Calculated properties

We ran r²SCAN+U on Ni₂O₁₀P₂U in C2/m, no. 12 and found that its P 3p orbital occupancy per atom is 1.0, its centre of gravity of the occupied P 3p states with respect to the top of the valence band is -5.34 eV, its O 2p orbital occupancy per atom is 4.9 and its centre of gravity of the occupied O 2p states with respect to the top of the valence band is -3.08 eV. When ordered LaSe₀.₅S₀.₅ in Pmmn, no. 59 is calculated with r²SCAN+rVV10, the La 5d orbital occupancy per atom is 2.1, the La 4f orbital occupancy per atom is 0.2, the E_F-referenced center of mass of the occupied La 4f partial DOS is -2.33 eV, the Se 4p orbital occupancy per atom is 4.4, the E_F-referenced center of mass of the occupied Se 4p partial DOS is -4.40 eV and the S 3p orbital occupancy per atom is 4.5. We ran r2SCAN on intermetallic Au₃Ga₂ in Pnma, no. 62 and found that its Au 5d orbital occupancy per atom is 9.6, its E_F-referenced center of mass of the occupied Au 5d partial DOS is -5.05 eV, its Ga 4s orbital occupancy per atom is 1.4, its E_F-referenced center of mass of the occupied Ga 4s partial DOS is -6.64 eV, its Ga 4p orbital occupancy per atom is 2.2 and its E_F-referenced center of mass of the occupied Ga 4p partial DOS is -4.08 eV. We ran r²SCAN+rVV10 on sodium actinium scandium sulfide (Na₄Ac₃ScS₈) in R3̄m, no. 166 and found that its Sc 3d orbital occupancy per atom is 1.5, its Ac 6d orbital occupancy per atom is 1.8, its Ac 5f orbital occupancy per atom is 0.5, its centre of gravity of the occupied Ac 5f states with respect to the top of the valence band is -1.94 eV, its S 3p orbital occupancy per atom is 4.8 and its centre of gravity of the occupied S 3p states with respect to the top of the valence band is -1.16 eV. When K₂S₉Sb₂Y₂ in Pba2, no. 32 is calculated with r2SCAN, the S 3p orbital occupancy per atom is 4.6 and the centre of gravity of the occupied S 3p states with respect to the top of the valence band is -2.74 eV. We ran r²SCAN+rVV10 on BaAg2SiTe3S in Cm and found that its Ag 4d orbital occupancy per atom is 9.9, its centre of gravity of the occupied Ag 4d states with respect to the top of the valence band is -4.30 eV, its Ba 5p orbital occupancy per atom is 6.0, its centre of gravity of the occupied Ba 5p states with respect to the top of the valence band is -13.94 eV, its Si 3p orbital occupancy per atom is 2.4 and its Te 5s orbital occupancy per atom is 1.8. When BrCu₄Se₃ in Pmn2₁, no. 31 is calculated with r2SCAN, the Cu 3d orbital occupancy per atom is 9.6, the E_F-referenced center of mass of the occupied Cu 3d partial DOS is -2.33 eV, the Se 4p orbital occupancy per atom is 4.8, the E_F-referenced center of mass of the occupied Se 4p partial DOS is -3.20 eV, the Br 4p orbital occupancy per atom is 5.5 and the E_F-referenced center of mass of the occupied Br 4p partial DOS is -3.97 eV. When indium niobium fluoride (InNbF₆) in R3̄m, no. 166 is calculated with r2SCAN, the In 5s orbital occupancy per atom is 1.9, the centre of gravity of the occupied In 5s states with respect to the top of the valence band is -0.44 eV, the In 5p orbital occupancy per atom is 0.3, the centre of gravity of the occupied In 5p states with respect to the top of the valence band is -3.70 eV, the Nb 4d orbital occupancy per atom is 2.2 and the centre of gravity of the occupied Nb 4d states with respect to the top of the valence band is -4.85 eV. We ran r²SCAN+U on Ba2CoNpO6 in Fm-3m and found that its Np 5f orbital occupancy per atom is 3.6, its centre of gravity of the occupied Np 5f states with respect to the top of the valence band is -1.80 eV, its O 2p orbital occupancy per atom is 4.9 and its centre of gravity of the occupied O 2p states with respect to the top of the valence band is -2.47 eV. When zirconium nickel germanide (Zr₃Ni₄Ge₄) in Immm, no. 71 is calculated with r2SCAN, the Zr 4d orbital occupancy per atom is 3.1, the E_F-referenced center of mass of the occupied Zr 4d partial DOS is -2.77 eV, the Ni 3d orbital occupancy per atom is 8.9, the E_F-referenced center of mass of the occupied Ni 3d partial DOS is -2.29 eV, the Ge 4s orbital occupancy per atom is 1.3 and the E_F-referenced center of mass of the occupied Ge 4s partial DOS is -9.69 eV. When intermetallic Ca₂Ir₃InGa₄ in P4̄m2, no. 115 is calculated with r2SCAN, the Ir 5d orbital occupancy per atom is 8.2, the E_F-referenced center of mass of the occupied Ir 5d partial DOS is -2.51 eV, the In 5s orbital occupancy per atom is 1.0, the E_F-referenced center of mass of the occupied In 5s partial DOS is -6.84 eV, the In 5p orbital occupancy per atom is 2.3 and the E_F-referenced center of mass of the occupied In 5p partial DOS is -4.00 eV. We ran r2SCAN on intermetallic Au₄InSn₂Bi in I4/mmm, no. 139 and found that its Bi 6p orbital occupancy per atom is 3.2 and its E_F-referenced center of mass of the occupied Bi 6p partial DOS is -3.30 eV. When BBi₂Nb₄ in I4/m, no. 87 is calculated with r2SCAN, the Bi 6p orbital occupancy per atom is 3.4 and the E_F-referenced center of mass of the occupied Bi 6p partial DOS is -3.33 eV. We ran r2SCAN on strontium cobalt gold nitride (Sr₂CoAuN) in P4/mmm, no. 123 and found that its Co 3d orbital occupancy per atom is 7.7, its E_F-referenced center of mass of the occupied Co 3d partial DOS is -2.30 eV, its Au 5d orbital occupancy per atom is 9.9, its E_F-referenced center of mass of the occupied Au 5d partial DOS is -4.79 eV, its N 2p orbital occupancy per atom is 4.5 and its E_F-referenced center of mass of the occupied N 2p partial DOS is -4.12 eV. We ran r2SCAN on Ra2YbSnO6 in Fm-3m and found that its Yb 5d orbital occupancy per atom is 1.5, its E_F-referenced center of mass of the occupied Yb 5d partial DOS is -2.57 eV, its Yb 4f orbital occupancy per atom is 12.9, its E_F-referenced center of mass of the occupied Yb 4f partial DOS is -2.14 eV, its Sn 5s orbital occupancy per atom is 0.7 and its E_F-referenced center of mass of the occupied Sn 5s partial DOS is -5.96 eV. When Li3LuI6 in C2 is calculated with r²SCAN+rVV10, the Lu 5d orbital occupancy per atom is 1.9, the Lu 4f orbital occupancy per atom is 14, the centre of gravity of the occupied Lu 4f states with respect to the top of the valence band is -4.28 eV, the I 5p orbital occupancy per atom is 5.5 and the centre of gravity of the occupied I 5p states with respect to the top of the valence band is -1.44 eV. We ran r2SCAN on intermetallic La₂AuAl₃ in P6₃/mmc, no. 194 and found that its La 5d orbital occupancy per atom is 2.5, its E_F-referenced center of mass of the occupied La 5d partial DOS is -2.06 eV, its La 4f orbital occupancy per atom is 0.2, its E_F-referenced center of mass of the occupied La 4f partial DOS is -1.39 eV, its Au 5d orbital occupancy per atom is 9.5 and its E_F-referenced center of mass of the occupied Au 5d partial DOS is -5.20 eV. We ran r2SCAN on intermetallic Mg₃NiRh₂In₃ in P6̄2m, no. 189 and found that its Ni 3d orbital occupancy per atom is 9.0, its E_F-referenced center of mass of the occupied Ni 3d partial DOS is -1.69 eV, its Rh 4d orbital occupancy per atom is 8.7, its E_F-referenced center of mass of the occupied Rh 4d partial DOS is -2.02 eV, its In 5s orbital occupancy per atom is 1.3 and its E_F-referenced center of mass of the occupied In 5s partial DOS is -5.96 eV. When YMgPd5As2 in P4/mmm is calculated with r2SCAN, the As 4p orbital occupancy per atom is 3.6 and the E_F-referenced center of mass of the occupied As 4p partial DOS is -4.87 eV. When intermetallic Ca₂RhZn₆ in P3̄m1, no. 164 is calculated with r2SCAN, the Rh 4d orbital occupancy per atom is 8.9, the E_F-referenced center of mass of the occupied Rh 4d partial DOS is -2.19 eV, the Zn 3d orbital occupancy per atom is 10 and the E_F-referenced center of mass of the occupied Zn 3d partial DOS is -7.51 eV. When lithium zinc selenide (Li₂ZnSe₂) in P3m1, no. 156 is calculated with r²SCAN+rVV10, the Zn 3d orbital occupancy per atom is 10, the centre of gravity of the occupied Zn 3d states with respect to the top of the valence band is -6.44 eV, the Se 4p orbital occupancy per atom is 5.3 and the centre of gravity of the occupied Se 4p states with respect to the top of the valence band is -1.99 eV. We ran r2SCAN on ThPt2Si2 in P4/nmm and found that its Th 6d orbital occupancy per atom is 2.9, its E_F-referenced center of mass of the occupied Th 6d partial DOS is -3.14 eV, its Th 5f orbital occupancy per atom is 0.6, its E_F-referenced center of mass of the occupied Th 5f partial DOS is -2.28 eV, its Pt 5d orbital occupancy per atom is 8.9 and its E_F-referenced center of mass of the occupied Pt 5d partial DOS is -4.55 eV. When CsPS₆Ta in P2₁/c, no. 14 is calculated with r²SCAN+rVV10, the Cs 5p orbital occupancy per atom is 6.0, the centre of gravity of the occupied Cs 5p states with respect to the top of the valence band is -7.68 eV, the Ta 5d orbital occupancy per atom is 3.6, the P 3p orbital occupancy per atom is 2.8, the S 3p orbital occupancy per atom is 4.5 and the centre of gravity of the occupied S 3p states with respect to the top of the valence band is -2.53 eV. We ran r²SCAN+rVV10 on Cl₈Ge₃K₂ in C2/m, no. 12 and found that its K 3p orbital occupancy per atom is 6.0, its centre of gravity of the occupied K 3p states with respect to the top of the valence band is -12.28 eV, its Ge 4s orbital occupancy per atom is 2.0, its centre of gravity of the occupied Ge 4s states with respect to the top of the valence band is -5.50 eV, its Ge 4p orbital occupancy per atom is 1.5 and its Cl 3p orbital occupancy per atom is 5.5.